First-principles data

Q: What does r2SCAN give for hafnium palladium nickel silicide (HfPdNi$_2$Si$_4$) in Pm (ε_[001] = -2.4%, uniaxial) (remark: doubtful: it relaxed to a cell whose proportions differ from the given one's by over 8%)?
A: The density of states within about 0.2 eV of the Fermi level is 0.397 states/eV per atom, the energy relative to the unstrained cell is 2.247 meV/atom and the uniaxial stress, positive in tension is -1.983 GPa.

Q: What does DSH give for distorted-rutile NbO$_2$ in I4$_1$/a (-0.5% equibiaxial strain in (001))?
A: The calculated smallest direct gap is 1.696 eV.

Task: estimate the HSE06 result for scandium aluminum niobium oxide (Sc$_2$AlNbO$_7$) in Cm.
Answer: onset of strong absorption (10 per μm) 6.034 eV, reflectance at 589 nm 9.892 %, refractive index at 589 nm 1.918, extinction coefficient at 589 nm 0.000, refractive index at 193 nm 2.591 and extinction coefficient at 193 nm 0.572

Task: estimate the AM05 result for platinum palladium silicide (PtPdSi$_2$) in P2$_1$/m (-3% equibiaxial strain in (100)).
Answer: density of states within about 0.2 eV of the Fermi level 0.253 states/eV per atom